First-principles data

* amorphous Ge46Se54: r²SCAN+rVV10 (remark: a learned potential made the glass) dens. 4.666 g/cm^3, Young's modulus 26.6 GPa, average coordination number 2.89, mean bond distance 2.462 Å, formation energy -0.146 eV/atom
* non-crystalline Ta2O5-La2O3 (molar ratio 67:33): r²SCAN+rVV10 (remark: a learned potential made the glass) dens. 7.243 g/cm^3, Young's modulus 79.9 GPa, mean number of nearest neighbours around a cation 6.23, mean bond distance 2.178 Å, formation energy -3.29 eV/atom
* non-crystalline Se84Ge9Te7: r²SCAN+rVV10 (remark: a learned potential made the glass) dens. 4.328 g/cm^3, Young's modulus 12.9 GPa, average coordination number 2.19, mean bond distance 2.397 Å, formation energy 0.0108 eV/atom
* non-crystalline SiO2-B2O3-P2O5 (molar ratio 81:15.5:3.6): r²SCAN+rVV10 (remark: a learned potential made the glass) dens. 2.190 g/cm^3, Young's modulus 53.6 GPa, mean number of nearest neighbours around a cation 3.73, mean bond distance 1.564 Å, formation energy -2.81 eV/atom
* amorphous SiLaO<sub>x</sub>N<sub>y</sub> (Si:La = 86:14, O:N = 94:6): r²SCAN+rVV10 (remark: a learned potential made the glass) dens. 2.912 g/cm^3, Young's modulus 70.1 GPa, mean number of nearest neighbours around a cation 4.31, mean bond distance 1.807 Å, formation energy -2.94 eV/atom
* amorphous La47Si32Hf21 oxide: r²SCAN+rVV10 (remark: a learned potential made the glass) dens. 5.853 g/cm^3, Young's modulus 92.8 GPa, mean number of nearest neighbours around a cation 6.00, mean bond distance 2.243 Å, formation energy -3.56 eV/atom
* non-crystalline SiO2-MgO-Al2O3-ZrO2 (molar ratio 50.3:24:9.3:16.4): r²SCAN+rVV10 (remark: a learned potential made the glass) dens. 3.085 g/cm^3, Young's modulus 90.4 GPa, mean number of nearest neighbours around a cation 4.56, mean bond distance 1.845 Å, formation energy -3.10 eV/atom
* amorphous Fe61Co19Zr14B6: r2SCAN (remark: a learned potential made the glass) dens. 7.563 g/cm^3, average coordination number 12.3, mean bond distance 2.626 Å, formation energy 0.0267 eV/atom
* a-Fe56Nb20B13Ga11: r2SCAN (remark: a learned potential made the glass) dens. 7.766 g/cm^3, average coordination number 12.2, mean bond distance 2.620 Å, formation energy 0.00757 eV/atom
* non-crystalline In0.44Zn0.31Sn0.25O1.47: r²SCAN+rVV10 (remark: a learned potential made the glass) dens. 6.452 g/cm^3, Young's modulus 104 GPa, mean number of nearest neighbours around a cation 5.29, mean bond distance 2.091 Å, formation energy -1.71 eV/atom
* non-crystalline SiO2-La2O3-Y2O3 (molar ratio 73.4:17.7:8.9): a learned potential dens. 3.953 g/cm^3, total atomic number density 69.03 atoms/nm³, mean cation co-ordination number 5.256
* a-W72Hf28: r2SCAN (remark: a learned potential made the glass) dens. 16.85 g/cm^3, average coordination number 12.8, mean bond distance 2.965 Å, formation energy 0.277 eV/atom
* a-Co44Fe43B13: r2SCAN (remark: a learned potential made the glass) dens. 7.968 g/cm^3, average coordination number 12.4, mean bond distance 2.484 Å, formation energy 0.0346 eV/atom
* amorphous Co68B16P16: r2SCAN (remark: a learned potential made the glass) dens. 7.803 g/cm^3, average coordination number 11.5, mean bond distance 2.393 Å, formation energy -0.122 eV/atom
* amorphous Si66Ta27Ti7 oxide: a learned potential dens. 3.536 g/cm^3, total atomic number density 63.69 atoms/nm³, mean cation co-ordination number 4.35
* non-crystalline Al2O3-La2O3-SiO2 (molar ratio 54.1:26.1:19.8): r²SCAN+rVV10 (remark: a learned potential made the glass) dens. 4.127 g/cm^3, Young's modulus 100 GPa, mean number of nearest neighbours around a cation 5.04, mean bond distance 2.067 Å, formation energy -3.38 eV/atom